Computed values

Within r2SCAN, an excess Sb atom in non-crystalline WN (relaxed from the largest voids, mean over sites) (remark: a learned potential made the glass) is found to have a Bader effective charge of Sb at the easiest hop's saddle, positive for electron loss of 0.35 e, an atomic volume of Sb from Bader analysis, saddle point of the easiest hop of 20.8 Å³, a magnetic moment on Sb at the transition state for the lowest-energy-barrier hop of 0.0 μB and a nearest-neighbor distance of Sb at the saddle point of the lowest-barrier hop of 2.43 angstrom. Within r2SCAN, Sb on Ga's site at the I1 stacking fault on (0001) in GaN (P63mc) (charge 0) is found to have a Q_Bader(Sb), site nearest the fault plane of 1.55 e, a nearest-neighbour distance of Sb at the site closest to the fault plane of 2.101 angstrom, a QTAIM charge of Sb at a site remote from the fault of 1.59 e, a nearest-neighbor distance of Sb far from the fault of 2.131 angstrom and a relaxation volume at a bulk-like site far from the fault plane of 11.7 Å³. Within r2SCAN, an extra Sb atom in organosilicate glass (SiCOH) with one methyl group to each Si (charge +2, mean over cells' lowest sites) (remark: the glass is a bond-switching model) is found to have a QB(Sb) of 1.23 e and a net spin moment of 1 μB. Within r2SCAN (VASP), antimony at a substitutional germanium site at the extrinsic stacking fault on the (111) plane in Ge (No. 227) (charge 0, with its carrier, as in a heavily doped crystal) is found to have a Q_Bader(Sb), site nearest the fault plane of 0.0 e, a d_min(Sb–Ge) at the site closest to the fault plane of 2.626 angstrom, a distance of the Sb atom from its nominal position when occupying the site nearest the fault plane of 0.01 angstrom, a QTAIM charge of Sb at a site remote from the fault of 0.0 e, a minimum Sb–Ge distance far from the fault plane of 2.635 angstrom and an off-site shift Δr(Sb) at a site remote from the fault of 0.00 angstrom. Antimony on the molybdenum sublattice at the γus configuration for (110) slip by 1/2[1-11] in Mo (No. 229) was studied in r2SCAN, where its Q_Bader(Sb), site nearest the fault plane equals -0.50 e, its nearest-neighbour distance of Sb at the site closest to the fault plane equals 2.779 angstrom, its QTAIM charge of Sb at a site remote from the fault equals -0.51 e, its nearest-neighbor distance of Sb far from the fault equals 2.793 angstrom and its relaxation volume at a bulk-like site far from the fault plane equals 3.8 Å³. Within r2SCAN (VASP), antimony replacing arsenic at the intrinsic stacking fault on the (111) plane in InAs (No. 216) (charge 0) is found to have a Q_Bader(Sb), site nearest the fault plane of -0.5 e, a d_min(Sb–In) at the site closest to the fault plane of 2.791 angstrom, a distance of the Sb atom from its nominal position when occupying the site nearest the fault plane of 0.01 angstrom, a QTAIM charge of Sb at a site remote from the fault of -0.5 e, a minimum Sb–In distance far from the fault plane of 2.789 angstrom and an off-site shift Δr(Sb) at a site remote from the fault of 0.00 angstrom. Sb on Nb's site at the top of the slip by 1/2[1-11] on (110) in Nb (Im-3m) was studied in r2SCAN, where its Q_Bader(Sb), site nearest the fault plane equals -1.08 e, its nearest-neighbour distance of Sb at the site closest to the fault plane equals 2.863 angstrom, its QTAIM charge of Sb at a site remote from the fault equals -1.08 e, its nearest-neighbor distance of Sb far from the fault equals 2.928 angstrom and its relaxation volume at a bulk-like site far from the fault plane equals 2.5 Å³. single Sb atom on freestanding 1T-HfS₂ monolayer with one S vacancy in the top S layer (where it lands from above) was studied in r2SCAN+rVV10, where its QB(Sb) equals -0.67 e, its Hirshfeld spin moment of Sb equals 0.51 μB, its net spin moment equals 1 μB and its shortest antimony–hafnium distance equals 2.94 angstrom. one Sb atom on free-standing monolayer h-BN with a six-atom hole (one ring) whose 6 rim atoms each carry one H (where it lands) was studied in r2SCAN+rVV10, where its QB(Sb) equals 0.04 e, its Hirshfeld spin moment of Sb equals 2.79 μB, its net spin moment equals 3 μB, its shortest antimony–hydrogen distance equals 3.46 angstrom, its shortest antimony–nitrogen distance equals 4.10 angstrom and its shortest antimony–boron distance equals 4.11 angstrom. Within r2SCAN+rVV10, Sb adatom on free-standing 1L 1H-WSe₂ with a V_W + 3V_Se defect complex of adjacent sites, cut from the upper face (where it lands from above) is found to have a QB(Sb) of 0.19 e, a Hirshfeld spin moment of Sb of 0.03 μB, a net spin moment of 1 μB and a shortest antimony–tungsten distance of 2.73 angstrom. Within r2SCAN, an extra Sb atom in fluorosilicate glass (SiOF) with 7% F (charge 0, mean over cells) (remark: the glass is a bond-switching model) is found to have a Bader atomic charge of Sb at the migration starting point of 0.12 e, a net spin moment at the initial site of the migration path of 3 μB, a shortest interatomic distance to Sb in the initial state of migration of 3.21 angstrom and a host strain energy at the start of the migration path of 0.05 eV. an Sb-atom interstitial in amorphous SiCN:H film material with hydrogen concentration of 39 at.% (charge -1, mean over cells' lowest sites) was studied in r2SCAN (remark: the glass is a bond-switching model), where its QB(Sb) equals -0.04 e and its net spin moment equals 0 μB.